First-principles data

We ran HSE06 on tin incorporated on the indium sublattice (Sn_{In}) in InTi2N in R-3m, rhombohedral (1 out of 7) and found that its density of states within about 0.4 eV of the Fermi energy is 0.389 states/eV per atom. We ran r²SCAN+rVV10 on a sheet of H2CoO2 in P-3m1 (3 layers) and found that its height difference Δz between the highest and lowest atoms is 13.14 Å and its mean interlayer d-spacing is 4.550 Å. We ran vdW-DF2 on AlAgZr2(1 0 0) in I4/mmm, tetragonal (8.6 Å slab) and found that its work function is 3.48 eV. We ran r²SCAN+rVV10 on cadmium incorporated on the copper sublattice (Cd_{Cu}) (site 2 of 3) in copper(III) oxide in Cmmm, orthorhombic (1 out of 12) and found that its density of states within about 0.4 eV of the Fermi energy is 0.432 states/eV per atom, its near-E_F spin polarization is -17.64 %, its total spin magnetic moment of the cell is 5.298 μ_B and its largest local spin magnetic moment μ_spin is 0.476 μ_B. We ran PBEsol on the (001) surface of CuIrS2 in C2/m (12.2 Å film) and found that its ionisation energy is 4.99 eV. When a neutral interstitial oxygen atom (O_{i}) in CuAu5 in P-62m, hexagonal (Cu-rich environment, 36 atoms per supercell) is calculated with PBEsol, the E_form is 0.90 eV. When a neutral Se vacancy in CdHg2S2Se in C2 (24-atom cell, from the pure elements) is calculated with HSE06+D3(BJ) (remark: doubtful: it includes the strain energy of another functional's geometry), the E_form is 1.56 eV. When the (001) surface of Cd2CuP2O8 in P-1 (19.5 Å film) is calculated with LDA, the net magnetization is 0.08 μ_B/atom. We ran HSE06 on titanium incorporated on the antimony sublattice (Ti_{Sb}) in a sheet of SbBO3 (1 out of 6) and found that its theoretical maximum bandgap in the neighbourhood of the Fermi energy is 3.368 eV, its theoretical HOMO-LUMO gap is 3.368 eV, its total spin magnetic moment of the cell is 1 μ_B and its largest local spin magnetic moment μ_spin is 0.671 μ_B. When ordered In0.125Ga0.375Al0.5P in R3m, rhombohedral is calculated with PBEsol, the theoretical maximum bandgap in the neighbourhood of the Fermi energy is 1.082 eV and the theoretical HOMO-LUMO gap is 1.082 eV. When Co4FeMn5 in P4/mmm, tetragonal is calculated with PBEsol (remark: without LO-TO splitting), the highest Γ-point phonon frequency is 312 cm^-1. We ran HSE06 on the (100) surface of Cs2PbF2Cl2 in I4/mmm (9.7 Å film) and found that its ionisation energy is 6.03 eV. When RhRb2Cs2O4 in Cm, monoclinic is calculated with LDA (remark: doubtful: the run may have ended in a false, metastable or unconverged electronic or spin state), the net magnetization is 0.01 μ_B/atom. When CoCu2Sr2O2S2(1 0 0) in I4/mmm, tetragonal (7.6 Å slab) is calculated with r2SCAN, the surface energy is 0.80 J m⁻². When neutral chromium on the palladium site (Cr_{Pd}) in a sheet of Pd2CrO6 (periodic cell with 27 atoms) is calculated with TASK (remark: doubtful), the work function is 7.48 eV. When RuRb2Cl5Br(1 0 0) in I4mm, tetragonal (7.0 Å slab) is calculated with PBEsol, the net magnetization is 0.22 μ_B/atom. We ran MS1 on AuBa2P(1 1 0) in Fm-3m, cubic (16.5 Å slab) and found that its E_vac − E_CBM is 2.23 eV. When Cd substituting for Ga in BaGaBO3F2 in P63/m (1 in 6) is calculated with OFR2 (remark: doubtful: it includes the strain energy of another functional's geometry), the substitution energy is 4.43 eV. We ran HSE03 on W5V4(0 1 0) in C2/m, monoclinic (8.6 Å slab) and found that its density of states within about 0.2 eV of the Fermi energy is 0.752 states/eV per atom. When Sn2MnV2Si4 in C2, monoclinic is calculated with PET-OMat-S (machine-learned potential), the Debye temperature derived from elastic moduli is 430.6 K. When a neutral Al vacancy in ScRhGaAl4 in P4/mmm (28-atom cell) is calculated with r2SCAN, the average outward displacement of the defect's nearest neighbors is -0.039 Å and the maximum atomic displacement in the host lattice is 0.230 Å. When aluminum incorporated on the zinc sublattice (Al_{Zn}) (site 3 of 3) in ordered Cd0.125Hg0.5Zn0.375S in P3m1, trigonal (1 out of 9) is calculated with PET-OMAD-S (machine-learned potential), the substitution energy is -0.47 eV. We ran HSE06 on Sn6CuAu3Pd2(10-10) in P-3m1, trigonal (7.2 Å slab) and found that its work function is 4.19 eV. When Al3FeTi2(10-10) in P63/mmc, hexagonal (4.4 Å slab) is calculated with PBEsol, the surface energy is 1.79 J m⁻². We ran r2SCAN on Mg4La3Sc in P4/mmm and found that its unit-cell edge length a is 3.839 Å and its unit-cell parameter c is 15.89 Å. We ran r²SCAN+rVV10 on Zn8Pt2Mn(0 1 0) in Immm, orthorhombic (7.0 Å slab) (remark: not the ground state) and found that its net magnetization is 0.38 μ_B/atom. We ran HSE06 on In substituting for Sn (site 2 of 4) in SnGe2 in Pmm2 (1 in 8) (remark: doubtful: it includes the strain energy of another functional's geometry) and found that its substitution energy is 0.16 eV. When hafnium incorporated on the zirconium sublattice (Hf_{Zr}) (17-fold site) in Ga3Zr5O in P63/mcm, hexagonal (1 out of 20) is calculated with HSE06, the density of states within about 0.4 eV of the Fermi energy is 0.422 states/eV per atom. When Pd12W(0 0 1) in Im-3, cubic (7.3 Å slab) is calculated with HSE06, the work function is 4.94 eV. When Nb4InC2Bi in P-6m2, hexagonal is calculated with MACE-MPA-0 (machine-learned potential), the elastic constant C44 is 56.36 GPa, the polycrystalline Poisson's ratio ν (Hill average) is 0.317, the isotropic aggregate V_P is 5.052 km s⁻¹, the speed of sound (shear waves, polycrystal) is 2.614 km s⁻¹ and the Debye temperature derived from elastic moduli is 343.0 K. When a neutral Hf vacancy in HfRh2Ga in P4/mmm (32-atom cell) is calculated with PBEsol, the density of states within about 0.4 eV of the Fermi energy is 0.338 states/eV per atom. We ran MVS on a sheet of WMoSeTe3 in Pmn21 (1 layer) (remark: doubtful) and found that its E_vac − E_CBM is 4.13 eV.